DFT results

We ran HSE06 ΔSCF on r2SCAN geometries on C_{Si}-Ge_{Si} in β-Si₃N₄ (charge 0, atom: C with 4 N at 1.50 to 1.56 Å, part of the defect) (remark: such values missed their lab check) and found that its core-level C 1s binding-energy shift (relative to C on Si's site at charge 0) is 0.01 eV.

We ran transition-state theory on r2SCAN+rVV10 on the reaction O-[C3H9Si]* + HfCl4 → O-HfCl3* + [C3H9Si]Cl at a full inhibitor layer of (dimethylamino)trimethylsilane (bound by SiMe3(NMe2) + H* → SiC3H9* + C2H7N; 2.8 per nm²) on Cu₂O(100) with a bridging OH density of 5.6 nm⁻², as a model of the native oxide on Cu (1.43 nm² supercell, gas pressure 10 Pa) (remark: not checked against measurements; with estimated vibrations) and found that its log10 of the prefactor of the reaction from the adsorbed state in s⁻¹ (250 °C) is 11.0 and its log10 of the rate constant of the reaction from the adsorbed state in s⁻¹ (250 °C) is -8.5.

When the gas-phase dissociative electron attachment e⁻ + GaMe(OMe)2 → GaMe(OMe)⁻ + OCH3 is calculated with B2GP-PLYP-D3(BJ)//ωB97X-D3(BJ) (remark: not checked against measurements), the thermochemical threshold energy at 0 K is 2.52 eV.

We ran ωB97M(2)//PBE0-D3(BJ) on the gas-phase reaction Al(CH3)2F → Al(CH2)F + CH4 (remark: not checked against measurements; the program warned about an electronic state) and found that its reaction enthalpy at 298 K is 298.1 kJ/mol.

We ran HSE06 on r2SCAN+rVV10 geometries on a vacuum-separated HfO₂ (001) slab containing 6 cation layers and constructed from the monoclinic structure (space group P21/c) (each face with 1 O exchanged for NH per 26 Å²) (remark: not checked against measurements; sensitive to the arrangement of H) and found that its magnitude of the difference between its faces' vacuum levels is 0.00 eV and its change in ionisation energy from the bare film (from the bulk band edge, mean of both faces) is -1.03 eV.

We ran B2GP-PLYP-D3(BJ)//ωB97X-D3(BJ) on the gas-phase dissociative ionization e⁻ + CHFClI → CHFCl⁺ + I + 2 e⁻ (remark: this method's mean absolute error is over its lab check's limit) and found that its thermochemical threshold energy at 0 K is 10.41 eV.

When In on Zn's site next to a vacancy of Zn in wurtzite ZnO [P63mc] (charge +1, spin 1, about Cs symmetry, nucleus: Zn with 4 O at 1.94 to 2.00 Å, 2.0 Å from the atom with the most spin, mean of 2 alike, the lower in isotropic coupling's size of 2 such) is calculated with HSE06 (remark: the isotropic part lacks core polarization), the isotropic ⁶⁷Zn hyperfine coupling a is -9.34 MHz and the axial ⁶⁷Zn hyperfine coupling b (A∥ = a + 2b) is -0.87 MHz.

When C_{Si}-Ge_{Si} in alpha-quartz SiO₂ (charge 0, atom: Ge with 4 O at 1.74 to 1.77 Å, part of the defect) is calculated with HSE06 ΔSCF on r2SCAN geometries (remark: such values missed their lab check), the core-level Ge 2p binding-energy shift (relative to Ge on Si's site at charge 0) is 0.17 eV.

We ran PBEsol on HSE06 geometries on F_{C}-Nᵢ in 4H-SiC (4H polytype, charge +1, spin 1/2, on the hexagonal site of C, about Cs symmetry, nucleus: Si with 4 C at 1.88 Å, 4.26 Å from the atom with the most spin) (remark: a lower, rearranged state exists) and found that its net spin on the atom (in its Voronoi cell) is 0.019 electrons.

When an O atom (bonded to 3 In and 1 Zn; 3.85 Å from the defect) at interstitial H (charge -1; as a hydroxyl; nearest metals Zn at 2.2 Å, Zn at 2.4 Å, Zn at 2.4 Å, Zn at 2.4 Å and Zn at 2.4 Å) in amorphous In-Zn oxide (In:Zn = 1:3) is calculated with r2SCAN (remark: not checked against measurements; a learned potential made the glass; it may ionize in a larger cell; metals trap two of the electrons, and in HSE06 such forms are almost never as stable as charge +1; without the cell's charged background, about 0.2 eV higher per unit of positive charge; with the core hole its sign may differ), the initial-state O 1s binding-energy shift (relative to its element's mean in the defect-free film) is 0.20 eV and the initial-state O 1s binding-energy shift (relative to the same atom without the defect) is -0.03 eV.

When the aqueous conversion of [Ga(NO2)(H2O)5]²⁺ (octahedral, singlet, ligand bound by 1 O) to [Ga(NO2)(H2O)5]²⁺ (octahedral, singlet, ligand bound by 1 N) (ligand, in any protonation state: nitrite) is calculated with ωB97M-V/SMD//B3LYP-D4 with no outer waters (remark: not checked against measurements), the standard Gibbs energy change at 25 °C is 22.0 kJ/mol.

When the gas-phase dissociation SiH2(nPr)⁻ → SiH(nPr)⁻ + H is calculated with ωB97M-V//ωB97X-D3(BJ) (remark: not checked against measurements), the dissociation energy at 0 K is 3.38 eV.

We ran B3LYP-D4/C-PCM with 12 explicit outer waters on [Zr(C₂O₄)(OH)₃(H₂O)]⁻ in aqueous solution (octahedral, singlet, ligand bound by 2 carboxyl O; ligand, in any protonation state: oxalate) and found that its mean bond length from Zr to the ligand's carboxyl O is 2.221 Å, its mean bond length from Zr to hydroxide is 2.027 Å, its mean bond length from Zr to water is 2.271 Å, its number of hydrogen bonds donated to the outer waters is 5 and its number of hydrogen bonds accepted from the outer waters is 8.

When an O atom (bonded to 3 Al at 1.82 to 1.88 Å; 6.5 Å into the amorphous Al2O3 from the interface) in a stack of amorphous Al2O3 on monolayer MoS2 is calculated with HSE06 on HSE06+D3(BJ) geometries (remark: one small model of the interface), the intrinsic-atomic-orbital (IAO) charge of O (ground state) is -0.89 e.

We ran transition-state theory on optB88-vdW//r2SCAN+rVV10 on the reaction [C5H5N]H* + HfCl4 → [C5H5N]HfCl3* + HCl at a full inhibitor layer of pyridine (bound by pyridine + H* → C5H6N*; 1.4 per nm²) on amorphous TiO2 with 4.1 OH per nm² (1.46 nm² cell, gas at 10 Pa) (remark: not checked against measurements; a lower path may exist; an unconfirmed saddle; one patch of a glass that a learned potential made; the reference layer relaxed to a lower form; with estimated vibrations) and found that its log10 of the rate constant of the reaction from the adsorbed state in s⁻¹ (250 °C) is -2.0.

We ran a collision-limit estimate on r2SCAN-D4//PBE0-D3(BJ) on the gas-phase reaction YCp3(AsH3) → YCp3 + AsH3 (remark: not checked against measurements; at the collision or kT/h limit) and found that its log10 of an upper bound on the high-pressure rate constant in s⁻¹ (200 °C) is 13.0.

We ran transition-state theory on rev-vdW-DF2//r2SCAN+rVV10 on the reaction aniline → NHPh* + H* (by N-H scission, opening one of the surface's Si-Si bonds) on Si(100)-(2×1):H with one H per dimer atom (1.18 nm² supercell, gas pressure 10 Pa) (remark: this method missed its lab check on sticking probabilities; the product can fall back, so it assumes a further step that takes 1 s; the saddle covers only part of the step) and found that its log10 of the net rate per site in s⁻¹, ignoring competing reactions (150 °C) is -9.5, its log10 of the net rate per site in s⁻¹, ignoring competing reactions (250 °C) is -8.1, its log10 of the net rate per site in s⁻¹, ignoring competing reactions (350 °C) is -8.6 and its log10 of the net rate per site in s⁻¹, ignoring competing reactions (450 °C) is -9.2.

We ran LAK ΔSCF on r2SCAN geometries on a Ga atom (neighbours O at 1.85, 1.87, 1.89 and 2.08 Å; H at 1.76 Å; nearest metal In at 3.12 Å; 1.76 Å from the defect) at interstitial H (charge -1; as H on metal; nearest metals Ga at 1.8 Å, In at 2.1 Å, Zn at 2.6 Å, Zn at 2.7 Å and In at 3.0 Å) in a-In–Ga–Zn–O with cation ratio In:Ga:Zn = 2:1:1 (remark: not checked against measurements; a learned potential made the glass; usually not the lowest form at this charge; without the cell's charged background, about 0.2 eV higher per unit of positive charge) and found that its core-level Ga 2p binding-energy shift (relative to its element's mean in the defect-free film) is -0.27 eV.

We ran r2SCAN+rVV10 on r2SCAN geometries on an Al atom dissolved interstitially in amorphous WO₃ (charge q = +3, average of all cells) (remark: not checked against measurements; a learned potential made the glass; a lower path may be missing) and found that its barrier to migrate 10 Å from its lowest site is 2.72 eV.

We ran B2GP-PLYP-D3(BJ)//ωB97X-D3(BJ) on the gas-phase dissociative electron attachment e⁻ + AlMe3(OMe2) → AlMe2(OMe2) + CH3⁻ (remark: not checked against measurements) and found that its thermochemical threshold energy at 0 K is 3.67 eV.

When one Co atom on free-standing monolayer 1H-WSe2 with two neighbouring empty Se columns is calculated with RPBE on r2SCAN+rVV10 geometries (remark: the same calculation in r2SCAN+rVV10 missed its lab check), the binding energy (at its deepest site, against the free atom, positive if bound) is 3.23 eV, the energy relative to the free atom (at the transition state for passing through) is -2.47 eV, the energy relative to an adatom on the pristine sheet (at its deepest site) is -1.93 eV and the energy relative to an adatom on the pristine sheet (at the transition state for passing through) is -1.17 eV.

When the Cr_{Zr} defect in HfZrO₄ [P2₁] (ordered phase of the alloy) is calculated with r2SCAN, the unpaired electrons (charge +2) is 0.0, the unpaired electrons (charge +1) is 1, the unpaired electrons (charge 0) is 2, the unpaired electrons (charge -1) is 3, the unpaired electrons (charge -2) is 4 and the unpaired electrons (charge -4) is 4.

When F bound to the Al vacancy in TiAlN₂ [I4₁/amd] (F next to 1 Al and 2 Ti and 4 N, one Ti atom moved from its own site to a site of Al, including the vacancy's formation, F taken from HF with release of H2, removed Al referred to the pure element) is calculated with r2SCAN+rVV10 on rescaled r2SCAN geometries (remark: not checked against measurements), the solution energy (without zero-point energy) is 4.33 eV and the solution energy (with zero-point energy from r2SCAN) is 4.29 eV.

We ran r2SCAN+rVV10 on monolayer SnSe2 on a polar monolayer of CuInP2Se6 (√3×√3 on 1×1 cells, rotated by 30°, the polar layer strained to fit, the polar layer's dipole away from SnSe2, which lies on its side without the Cu) (remark: not checked against measurements) and found that its interlayer binding energy is 15.41 meV/Å², its interlayer spacing between the facing atomic planes is 3.190 Å, its electrostatic potential step (vacuum above minus below) is -0.452 V and its electron transfer from the polar layer to SnSe2 is 3.10 ×10¹² cm⁻².

We ran LAK + Boltzmann transport with a constant relaxation time on LuCuSn [P6₃/mmc] (relaxed using the r2SCAN functional) (remark: the same calculation in r2SCAN missed its lab check on Hall coefficients for a constant mean free path; the mean Hall coefficient's sign depends on the scattering that is assumed) and found that its ordinary weak-field Hall coefficient at 295 K (negative if electron-like) (field along a) is 2.29 ×10⁻¹⁰ m³/C, its ordinary weak-field Hall coefficient at 295 K (negative if electron-like) (field along c) is 3.95 ×10⁻¹⁰ m³/C and its ordinary weak-field Hall coefficient at 295 K (negative if electron-like) (averaged over directions) is 2.84 ×10⁻¹⁰ m³/C.

When the reaction Ir(MeCp)(chd)(g) + 63/4 O2(g) → Ir(s) + 12 CO2(g) + 15/2 H2O(g) (chd: 1,3-cyclohexadiene) is calculated with RPBE//rev-vdW-DF2 (remark: this method missed its lab check, putting depositions too far uphill), the electronic reaction energy is -65.16 eV, the reaction free energy with each gas at 1 bar (200 °C) is -66.39 eV, the reaction free energy with each gas at 1 bar (300 °C) is -66.73 eV and the reaction free energy with each gas at 1 bar (400 °C) is -67.08 eV.

We ran B2GP-PLYP-D3(BJ)//ωB97X-D3(BJ) on the gas-phase ion-pair formation e⁻ + SeH(SH) → SeH⁺ + SH⁻ + e⁻ (remark: not checked against measurements) and found that its thermochemical threshold energy at 0 K is 9.81 eV.

When rutile TiO2 with 1 Ba for Ti and 1 O vacancy in 16 formula units (lowest arrangement found, stress-free, space group P1) is calculated with HSE06 on r2SCAN+rVV10 geometries (remark: not checked against measurements; the rutile cell is partly reconstructed; the rutile cell can't hold a distortion that may lower it), the theoretical band gap is 3.8 eV.

When CH₃C(C)CC(CH)CH₂ on the (101̄5) surface of ruthenium is calculated with rev-vdW-DF2, the shortest bond from adsorbate C to surface Ru is 1.99 Å and the longest C-C bond length within the adsorbate is 1.50 Å.

We ran r2SCAN-D4//ωB97X-D3(BJ) on gaseous Al(OiPr)3 (name: triisopropoxoaluminium) (remark: not checked against measurements) and found that its vertical ionization energy is 8.88 eV, its adiabatic ionization energy is 8.71 eV, its adiabatic electron affinity is 0.33 eV and its anion vertical detachment energy is 1.63 eV.

We ran r2SCAN + SOC on LiCaPb [P6̄m2] (relaxed using the r2SCAN functional) and found that its product ρλ of resistivity and mean free path (constant mean free path, along a) is 36.8 ×10⁻¹⁶ Ω m², its product ρλ of resistivity and mean free path (constant mean free path, along c) is 58.1 ×10⁻¹⁶ Ω m² and its product ρλ of resistivity and mean free path (constant mean free path, from the conductivity's mean over directions) is 41.9 ×10⁻¹⁶ Ω m².

We ran B2GP-PLYP-D3(BJ)//ωB97X-D3(BJ) on the gas-phase dissociative electron attachment e⁻ + SrMe2 → SrMe⁻ + CH3 (remark: not checked against measurements) and found that its thermochemical threshold energy at 0 K is 1.03 eV.